Simulation summary

orthorhombic BiCdNa(100) surface (space group No. 62); r2SCAN meta-GGA; E_surf 0.30 J/m²
triclinic Ca2Ge2MnO12Sr2Ti(010) surface (space group No. 1); r2SCAN meta-GGA; E_surf 1.17 J/m²
orthorhombic AsLi4N3(103) surface (space group No. 73); r2SCAN meta-GGA (remark: may be polar); E_surf 1.18 J/m²
monoclinic BiFr3NaPt2Sb3(100) surface (space group No. 6); r²SCAN+rVV10 (remark: may be polar); E_surf 0.28 J/m²
post-aragonite CCaO3(102) surface; r2SCAN meta-GGA (remark: perhaps lowered by a distortion); E_surf 0.29 J/m²; vs lab value: CCaO3 (R-3c): surface energy = 0.23 J/m² (single crystal, 298 K)
monoclinic LiOH·H2O(110) surface (space group No. 12); r²SCAN+rVV10; E_surf 0.40 J/m²
orthorhombic Cu2Ga3Mn7(100) surface (space group No. 71); r2SCAN meta-GGA; E_surf 1.39 J/m²
Cs2MnS2 (space group Ibam), (110) surface; r2SCAN meta-GGA; E_surf 0.18 J/m²
rhombohedral Ac3BiS3(01-12) surface (space group No. 161); r²SCAN+rVV10; E_surf 0.82 J/m²
Ta2BC (space group Cmcm), (010) surface; r2SCAN meta-GGA; E_surf 2.01 J/m²
tetragonal Ag2Cl4HgZn(110) surface (space group No. 121); r2SCAN meta-GGA (remark: perhaps lowered by a distortion); E_surf 0.02 J/m²
cubic AlOsReTa(331) surface (space group No. 216); r2SCAN meta-GGA; E_surf 3.18 J/m²
beta-TeO2 (space group Pbca), (610) surface; r2SCAN meta-GGA; E_surf 0.19 J/m²
Mg3NiTi5N9 (space group C2/m), (401) surface; r2SCAN meta-GGA; E_surf 1.32 J/m²
monoclinic S4SnTl4(110) surface (space group No. 10); r²SCAN+rVV10; E_surf 0.36 J/m²
rhombohedral Cl6NiV2(0001) surface (space group No. 148); r²SCAN+U; E_surf 0.02 J/m²
tetragonal MnPdPt(100) surface (space group No. 123); r2SCAN meta-GGA; E_surf 1.89 J/m²
rhombohedral Br3CaGa(01-15) surface (space group No. 167); r2SCAN meta-GGA (remark: perhaps lowered by a distortion); E_surf 0.15 J/m²
MnNS (space group C2/m), (101) surface; r²SCAN+rVV10; E_surf 0.40 J/m²
hexagonal As3LaLi6(11-22) surface (space group No. 186); r2SCAN meta-GGA; E_surf 0.80 J/m²
NaAlTe2 (space group P3121), (01-11) surface; r2SCAN meta-GGA (remark: perhaps lowered by a distortion); E_surf 0.32 J/m²
monoclinic GeSn(101) surface (space group No. 11); r2SCAN meta-GGA; E_surf 0.82 J/m²
antiperovskite Ca3SnO (space group Pm-3m), (210) surface; r2SCAN meta-GGA; E_surf 1.09 J/m²
monoclinic LaO3Y(401) surface (space group No. 8); r2SCAN meta-GGA; E_surf 0.98 J/m²